With DFT (r2SCAN), we obtain for Li₄TeO₅ (I4/m, no. 87) a CBM effective mass of 0.70 m₀.
With WC, we obtain for vacancy-ordered double perovskite cesium hexachloroplatinate(IV) (uniaxially strained by +1.6% along [110], zero transverse strain) (remark: doubtful) a CBM effective mass of 0.88 m₀.
With vdW-DF-C09, we obtain for Mg₂Hg₂ZnTe₅ (I4̄m2, no. 119) (biaxially strained by +1% in the (001) plane) a CBM effective mass of 0.07 m₀.
With HSE06+D3(BJ), we obtain for Sc₂S₂Se (R3̄m, no. 166) a CBM effective mass of 0.67 m₀.
Calculations on Bi2S2Se (R3m) with rev-vdW-DF2 (remark: doubtful) yield a CBM effective mass of 0.18 m₀.
Calculations on ScAl₂GaN₄ (Cmmm, no. 65) with DFT (PBEsol) yield a CBM effective mass of 0.52 m₀.
With DFT (r2SCAN), we obtain for Au₂HgSiSSe₃ (Cm, no. 8) (remark: doubtful: two programs disagree under PBEsol) a CBM effective mass of 0.39 m₀.
With DFT (PBEsol), we obtain for Ba₂Bi₂O₅ (P2₁/c, no. 14) (under uniaxial strain of +1.5% in the [010] direction) a CBM effective mass of 0.57 m₀.
With DFT (r2SCAN), we obtain for TiSi₂O₆ (C2, no. 5) ([001]–[010] shear strain: +1.8%) (remark: doubtful) a CBM effective mass of 6.52 m₀.
With DFT (r2SCAN), we obtain for NaIn₃As₂Se₂ (P4̄m2, no. 115) a CBM effective mass of 0.09 m₀.
With DFT (LDA), we obtain for MgAg2SiTe4 (I-42m) (-1% uniaxial strain along [110]) a CBM effective mass of 0.09 m₀.
With DFT (PBEsol), we obtain for Lu2Hf2O7 (C2/m) a CBM effective mass of 0.46 m₀.
With DFT (LDA), we obtain for CdSn₂O₃ (P4mm, no. 99) (remark: doubtful: the gap is so narrow that the bands may be inverted) a CBM effective mass of 0.68 m₀.
Calculations on SrNb2Se6 (P-31m) with DFT (r2SCAN) yield a CBM effective mass of 1.71 m₀.
With r2SCAN+D4, we obtain for carbon ditelluride (CTe₂) (P4₂/mnm, no. 136) a CBM effective mass of 0.66 m₀.
Calculations on CsCl-type burnt lime (P = 4 GPa) with AM05 yield a CBM effective mass of 0.57 m₀. When CaO (phase not stated) at ambient pressure is measured, the electron mass is 0.68 m_e (700 to 800 K, polaron, Hall mobility).
With MVS, we obtain for ZnAl₄Sb₄S (R3m, no. 160) a CBM effective mass of 0.27 m₀.
Calculations on silicon(IV) fluoride (SiF₄) (C2/c, no. 15) with DFT (r2SCAN) yield a CBM effective mass of 0.65 m₀.
Calculations on ScAgSe₂ (P3̄m1, no. 164) (biaxially strained by +0.75% in the (101̄0) plane) with mBJ (remark: doubtful) yield a CBM effective mass of 0.67 m₀.
With GFN1-xTB (tight binding), we obtain for Mo₃SSe₅ (Cm, no. 8) (biaxially strained by +0.75% in the (001) plane) (remark: doubtful) a CBM effective mass of 0.83 m₀.
Calculations on C28H22O2S4 (P21/c) (at 0.5 GPa) with DFT (LDA) yield a CBM effective mass of 2.57 m₀.
With DFT (PBEsol), we obtain for BeMnS₂ (I4̄2d, no. 122) (P = 4.5 GPa) (remark: doubtful: two programs disagree under PBEsol) a CBM effective mass of 2.44 m₀.
Calculations on beta-tridymite silicon(IV) oxide with hybrid DFT (HSE06) yield a CBM effective mass of 0.60 m₀. Experimentally, SiO2 (amorphous) has an electron mass of 0.5 m_e (film, tunnelling effective mass, thermally grown thin oxide, Fowler-Nordheim tunnelling).
With HSE06+D3(BJ), we obtain for PbH₃BrClF (Pnma, no. 62) (P = 4 GPa) a CBM effective mass of 0.80 m₀.